transition-state theory on HSE06-D3(BJ)//r²SCAN+rVV10 gives bis(tert-butylimido)bis(dimethylamido)molybdenum adsorbed on amorphous HfO2 with 6.7 OH per nm² (2.39 nm² cell) (remark: not checked against measurements; one patch of a glass that a learned potential made) a Arrhenius activation energy of molecular desorption (250 °C) of 1.68 eV, a log10 of the rate constant of molecular desorption in s⁻¹ (150 °C) of 3.5, a log10 of the rate constant of molecular desorption in s⁻¹ (250 °C) of 7.3, a log10 of the rate constant of molecular desorption in s⁻¹ (350 °C) of 9.9 and a log10 of the rate constant of molecular desorption in s⁻¹ (450 °C) of 11.8.